Computed values

N_i^{×} in cubic ZrBi (P213) (32-atom supercell, Zr-rich conditions) was studied in HSE06 hybrid DFT (remark: doubtful: it includes the strain energy of another functional's geometry), where its defect formation energy equals -0.61 eV. Within DFT (PBEsol), Vac_Zn^{×} (site 6 of 8) in trigonal Zn2SeTe (P3m1) (48-atom simulation cell, with respect to the elemental phases) is found to have a defect formation energy of 1.78 eV. Within DFT-LDA, Vac_O^{×} (3-fold site) in monoclinic K3CaHP2O8 (C2/m) (30-atom simulation cell, with respect to the elemental phases) (remark: doubtful: it includes the strain energy of another functional's geometry) is found to have a defect formation energy of 5.41 eV. Ge_Si^{×} (4-fold site) in monoclinic HfGe2Si3N8 (C2/m) (56-atom simulation cell, with respect to the elemental phases) was studied in r²SCAN+SOC (remark: doubtful: the cell isn't fully relaxed), where its defect formation energy equals 1.96 eV. A neutral Co vacancy (next to 8 Co and 4 Ru) in Ru3Co5 (Cmm2) (32-atom cell, Ru-rich) was studied in DFT (PBEsol), where its defect formation energy equals 2.33 eV. Vac_P^{×} in monoclinic CrPO5 (Cc) (28-atom simulation cell, with respect to the elemental phases) was studied in r2SCAN meta-GGA (remark: doubtful), where its defect formation energy equals 11.12 eV. Within HSE06 hybrid DFT, Ga_i^{×} in monoclinic Ga3AlAs4 (P21) (64-atom simulation cell, with respect to the elemental phases) (remark: doubtful: it includes the strain energy of another functional's geometry) is found to have a defect formation energy of 2.61 eV. Within PET-MAD-S 1.6 (machine-learned potential), a neutral Cu interstitial in AuCuSn2 (P1) (24-atom cell, from the pure elements) is found to have a defect formation energy of 0.16 eV. Within PET-MAD-S 1.6 (machine-learned potential), Vac_In^{×} (6-fold site) in orthorhombic In3Ga3S8 (Imm2) (28-atom simulation cell, with respect to the elemental phases) is found to have a defect formation energy of -0.20 eV. Within DFT (PBEsol), Vac_Si^{×} (9-fold site) in monoclinic Ti4CuSi4 (C2/m) (27-atom simulation cell, with respect to the elemental phases) is found to have a defect formation energy of 3.14 eV. Al_i^{×} in trigonal Zr6AlTe2 (P31m) (27-atom simulation cell, with respect to the elemental phases) was studied in HSE06 hybrid DFT (remark: doubtful: it includes the strain energy of another functional's geometry), where its defect formation energy equals 2.79 eV. O_i^{×} in orthorhombic Mo2Rh5Co (Amm2) (32-atom simulation cell, with respect to the elemental phases) was studied in DFT (PBEsol), where its defect formation energy equals 0.45 eV. Within DFT (PBEsol), Vac_Pd^{×} in orthorhombic CaPd2Sn (Pmmn) (32-atom simulation cell, with respect to the elemental phases) is found to have a defect formation energy of 0.98 eV. Nb_i^{×} in tetragonal Li2BaNb2O7 (I4/mmm) (24-atom simulation cell, with respect to the elemental phases) was studied in DFT (PBEsol) (remark: doubtful: a label or description may not fit the structure that was computed), where its defect formation energy equals 0.17 eV. Vac_Pt^{×} in monoclinic Ti3Pt4Si4 (C2/m) (33-atom simulation cell, with respect to the elemental phases) was studied in DFT (PBEsol), where its defect formation energy equals 2.03 eV. Within DFT (PBEsol), Vac_Cr^{×} (4-fold site) in triclinic KCr3O8 (P-1) (36-atom simulation cell, with respect to the elemental phases) (remark: doubtful: it relaxed to a cell whose proportions differ from the given one's by over 8%) is found to have a defect formation energy of 7.51 eV. Within HSE06 hybrid DFT, a neutral N vacancy (site 7 of 8) in In5Ga2AlN8 (P3m1) (48-atom cell, from the pure elements) (remark: doubtful: it includes the strain energy of another functional's geometry) is found to have a defect formation energy of 1.90 eV. A neutral B interstitial in HfMoN2 (P-6m2) (32-atom cell, from the pure elements) was studied in MACE-MPA-0 (machine-learned potential), where its defect formation energy equals -0.51 eV. Within DFT (PBEsol), a neutral Co vacancy (next to 4 Co and 4 Fe) in Fe3Co4 (R3m) (28-atom cell, Co-rich) is found to have a defect formation energy of 1.68 eV. Within PET-OMat-S (machine-learned potential), Vac_S^{×} (site 3 of 5) in rhombohedral Cd4Zn3S5Te2 (R3m) (42-atom simulation cell, with respect to the elemental phases) is found to have a defect formation energy of 2.45 eV. Within SevenNet-0 (machine-learned potential), O_i^{×} in trigonal AgCuF6 (P312) (24-atom simulation cell, with respect to the elemental phases) is found to have a defect formation energy of 1.52 eV. Vac_Pt^{×} (13-fold site) in orthorhombic Pt2PdGe (Fmmm) (32-atom simulation cell, with respect to the elemental phases) was studied in PET-MAD-S 1.6 (machine-learned potential), where its defect formation energy equals 0.82 eV. Vac_Sr^{×} in orthorhombic Sr2CaMoN4 (Pmn21) (32-atom simulation cell, with respect to the elemental phases) was studied in r2SCAN meta-GGA, where its defect formation energy equals 5.91 eV. Vac_O^{×} (site 3 of 3) in orthorhombic Ba2Cu3O5 (Cmmm) (50-atom simulation cell, with respect to the elemental phases) was studied in MACE-MPA-0 (machine-learned potential), where its defect formation energy equals 2.48 eV.